Calculated properties

When a tin-on-gallium substitution (Sn_Ga) (site 4 of 4) in Ga4AlP5 in R3m, #160 (with 25% tin) is calculated with r²SCAN (remark: doubtful: the moment doesn't fit the electron count, so bands are partly filled on this k-mesh), the total spin moment ms of the cell is 0.828 μB and the largest atomic spin magnetic moment is 0.150 μB.

We ran GGA-PBE on a gallium-on-cadmium substitution (Ga_Cd) (site 2 of 3) in Mg2Cd3Te5 in Cm, #8 (1 out of 9) (remark: doubtful) and found that its total spin moment ms of the cell is 0.225 μB and its largest atomic spin magnetic moment is 0.042 μB.

When a cadmium-on-aluminum substitution (Cd_Al) (site 2 of 3) in Be2Al3GaO8 in Pm, #6 (1 out of 9) is calculated with GGA-PBE, the total spin moment ms of the cell is 1 μB and the largest atomic spin magnetic moment is 0.436 μB.

When a neutral arsenic self-interstitial (As_i) in In4Sb3As in P-43m, #215 (32-atom host supercell) is calculated with LDA (remark: doubtful), the total spin moment ms of the cell is 0.239 μB and the largest atomic spin magnetic moment is 0.067 μB.

We ran r²SCAN+rVV10 on a zinc-on-gallium substitution (Zn_Ga) in monoclinic InGaO3 (with 12.5% zinc) and found that its total spin moment ms of the cell is 1 μB and its largest atomic spin magnetic moment is 0.204 μB.

When an antimony-on-silicon substitution (Sb_Si) (site 2 of 2) in HfZrSi2O8 in I-4m2, #119 (1 out of 6) is calculated with GGA-PBEsol, the total spin moment ms of the cell is 1 μB and the largest atomic spin magnetic moment is 0.231 μB.

When a neutral chlorine vacancy (V_Cl) in K2ClBr in R-3m, #166 (28-atom host supercell) is calculated with GGA-PBEsol, the total spin moment ms of the cell is 1.002 μB and the largest atomic spin magnetic moment is 0.010 μB.

We ran r²SCAN on a neutral Li vacancy (site 1 of 2) in Li2CuMoWO8 in P1 (26-atom cell) and found that its total spin moment ms of the cell is 1 μB and its largest atomic spin magnetic moment is 0.711 μB.

When an oxygen-on-fluorine substitution (O_F) in fluorite CaF2 (1 out of 32) is calculated with r²SCAN, the total spin moment ms of the cell is 1 μB and the largest atomic spin magnetic moment is 0.842 μB.

We ran GGA-PBE on a neutral hafnium vacancy (V_Hf) (4-fold site) in Hf2SnSiO8 in I-4m2, #119 (24-atom host supercell) and found that its total spin moment ms of the cell is 4 μB and its largest atomic spin magnetic moment is 0.441 μB.

When neutral antisite manganese on the nickel sublattice (Mn_Ni) (site 1 of 2) in MnNi3F8 in P2/m, #10 (24-atom host supercell) is calculated with GGA-PBEsol, the total spin moment ms of the cell is 3.003 μB and the largest atomic spin magnetic moment is 4.426 μB.

We ran HSE on neutral antisite gallium on the arsenic sublattice (Ga_As) (next to 1 Al and 3 Ga) in Ga2AlAs3 in P3m1, #156 (54-atom host supercell) (remark: doubtful) and found that its total spin moment ms of the cell is 2 μB.

When a nitrogen-on-oxygen substitution (N_O) (next to 6 Zn) in MgZn3O4 in R-3m, #166 (1 out of 16) is calculated with r²SCAN (remark: doubtful), the total spin moment ms of the cell is 1 μB and the largest atomic spin magnetic moment is 0.438 μB.

We ran GGA-PBEsol on a neutral titanium vacancy (V_Ti) in Ba2ZrTiO6 in Fm-3m, #225 (40-atom host supercell) (remark: doubtful: the moment doesn't fit the electron count, so bands are partly filled on this k-mesh) and found that its total spin moment ms of the cell is 3.333 μB and its largest atomic spin magnetic moment is 0.405 μB.

We ran r²SCAN on an arsenic-on-selenium substitution (As_Se) in Mg4SeTe3 in P-4m2, #115 (1 out of 4) and found that its total spin moment ms of the cell is 1 μB and its largest atomic spin magnetic moment is 0.328 μB.

When a lead-on-aluminum substitution (Pb_Al) (site 1 of 3) in LiCu3Al4O8 in C2, #5 (1 out of 8) is calculated with GGA-PBEsol, the total spin moment ms of the cell is 1 μB and the largest atomic spin magnetic moment is 0.342 μB.